First-principles data

According to r2SCAN+rVV10, polar o-HfO2 co-doped on the cation sublattice with La (6.25%) and Mo (3.12%) (stress-free, one Hf29La2MoO64 SQS, homogeneous ferroelectric reversal along the tetragonal-mediated path) has a mean anion displacement relative to the cations of 0.558 Å and a mean effective charge of an anion over its switching displacement of -1.95 e. According to transition-state theory on rev-vdW-DF2//r2SCAN+rVV10, the reaction N-H* + HfCp(NMe2)3 → N-Hf(C5H5)(NMe2)2* + HNMe2 (HfCp(NMe2)3 = (cyclopentadienyl)tris(dimethylamido)hafnium) at a full inhibitor layer of hexafluoroacetylacetone (enol) (bound by Hhfac + NH2* → C5HO2F6* + NH3; 1.7 per nm²) on amorphous Si3N4 with 4.3 NH2 and 4.3 NH per 100 Å² of surface (in-plane cell area 1.16 nm², pressure of the gas 10 Pa) (remark: not checked against measurements; a spectator ligand has slipped on or left its metal; an unconfirmed saddle; its edge-sharing tetrahedra may be unusually reactive; one patch of a glass that a learned potential made; the separated products may be too high; the slab has a lower form; with estimated vibrations) has a log10(net TOF / s⁻¹) at 150 °C, without competing reactions of -26.2, a log10(net TOF / s⁻¹) at 250 °C, without competing reactions of -22.0 and a log10(net TOF / s⁻¹) at 350 °C, without competing reactions of -19.2. At the HSE06 on r2SCAN+rVV10 geometries level, m-Hf0.5Zr0.5O2 (space group P21/c) with substitutional Y at 3.12% and Sc at 3.12% of cation sites plus charge-compensating vacancies at 1.56% of O sites (relaxed lattice parameters and positions (zero stress), one Hf15Zr15YScO63 SQS, no configurational averaging) (remark: not checked against measurements) shows an E_HOMO − E_HOMO(polar Pca2_1 phase), anion-aligned of -0.01 eV and a conduction band minimum relative to that of the polar Pca21 phase (aligned at the anions) of 0.12 eV. At the r2SCAN+rVV10 level, Hf0.5Zr0.5O2:Ce (Pca2₁, Ce on 12.5% of cation sites) ((111) film, 0% epitaxial strain, one Hf14Zr14Ce4O64 SQS supercell) shows a mean atomic charge of Ce from Bader analysis of 2.41 e, a mean atomic charge of Hf from Bader analysis of 2.73 e, a mean atomic charge of Zr from Bader analysis of 2.69 e and a mean atomic charge of O from Bader analysis of -1.34 e. According to PBE0-D3(BJ), gaseous ZrF3Cl has a molecular dipole moment of 0.15 D, an ε_HOMO of -9.97 eV, a calculated HOMO-LUMO energy gap of 8.23 eV, a ZPVE of 19.3 kJ mol⁻¹, a standard entropy S° at 298 K of 345 J/(mol K) and a strongest infrared absorption peak, harmonic wavenumber of 683 1/cm. According to B3LYP-D4/C-PCM with no outer waters, [Ca(H2PO4)(H2O)7]+ in water (dodecahedral, singlet, ligand bound by 1 phosphoryl O, protonated at phosphoryl O ×2; ligand, in any protonation state: phosphate) has a highest harmonic vibrational frequency of 3852 1/cm. At the transition-state theory on r2SCAN+rVV10 level, the reaction O-H* + hexyne → O-(hexyne·H)* (hexyne = 3-hexyne) on amorphous MoO3 slab with a surface OH density of 4.1 per nm², modeling the native oxide on molybdenum (in-plane cell area 1.46 nm², pressure of the gas 10 Pa) (remark: this method missed its lab check on sticking probabilities; a structure isn't fully relaxed; one patch of a glass that a learned potential made) shows a log10 of the rate constant of the reverse reaction in s⁻¹ at 250 °C of -4.4. At the ωB97X-D3(BJ) level, gaseous SiOCl2⁻ (doublet, anion of: dichlorooxosilicon) shows a net atomic charge of silicon in the Hirshfeld scheme of 0.14 e, a net atomic charge of oxygen in the Hirshfeld scheme of -0.57 e, a partial charge per Cl atom (Hirshfeld) of -0.28 e, a Hirshfeld spin population ρ_spin(Si) of 0.62, a Hirshfeld spin population ρ_spin(O) of 0.16 and a Hirshfeld ρ_s per Cl atom of 0.11.